DFT results

compound & symmetry & theory & result \\
\hline
C₆H₁₅Cu₆NS₅ & P-1, no. 2 & hybrid DFT (HSE06) & calculated band gap 2.51 eV \\
LaCeTaN₄ & Cmcm, no. 63 & DFT (r2SCAN) & energy above hull 40 meV/atom; cohesive energy 6.54 eV/atom; density 8.37 g/cm³; formation energy with spin-orbit coupling -1.543 eV/atom \\
Ta₂WCr & Fm-3m, no. 225 & DFT (r2SCAN) & sizes of spin moments (with spin-orbit coupling, Cr) 1.55 μB \\
Pb4Sn2Sb2O13 & Imm2 & DFT (r2SCAN) & formation energy -1.61 eV/atom \\
V₅Cr & Cmmm, no. 65 & DFT (r2SCAN) & elastic constant (C11) 188 GPa; elastic constant (C12) 143 GPa; elastic constant (C13) 158 GPa; elastic constant (C22) 283 GPa; elastic constant (C23) 107 GPa; elastic constant (C33) 202 GPa \\
ScCrCl₆ & C2, no. 5 & r2SCAN+U+rVV10 & energy above hull 9 meV/atom; density 2.69 g/cm³ \\
Ga2SnSe4 & Cccm & r2SCAN+rVV10 & mean electron effective mass 0.34 m_e \\
YAsSe₄ & P-1, no. 2 & r2SCAN+rVV10 & elastic constant (C11) 67.9 GPa; elastic constant (C12) 9.5 GPa; elastic constant (C13) 14.4 GPa; elastic constant (C22) 56.6 GPa; elastic constant (C23) 7.9 GPa; elastic constant (C33) 24.9 GPa \\